DFT results

- orthorhombic O8 Si1 Sn1 Sr4 (space group F222, No. 22): rigid-ion Morse (force field) volume 17.2 Å³ per atom
- trigonal N2 Se1 Th2 (space group P-3m1, No. 164), (11-20) face, 6.0 Å thin film: PBEsol ionization potential 3.84 eV